When an O atom (of a hydroxyl; neighbours In at 2.06 Å (which has 5 O), In at 2.10 Å (6 O); H at 0.988 Å; 0.99 Å from the defect) at interstitial H (charge +1; as a hydroxyl; nearest metals In at 2.6 Å, In at 2.6 Å, Ga at 2.8 Å, Zn at 3.1 Å and In at 3.1 Å) in InGaZnO4 in a low-density amorphous state at 5.53 g/cm³ is calculated with HSE06 on r2SCAN geometries (remark: such values missed their lab check; a learned potential made the glass; includes a lasting rearrangement of the glass; the sign means little, as η is near 1), the ¹⁷O QCC (C_Q) is 6.28 MHz and the quadrupolar asymmetry parameter ηQ is 0.75.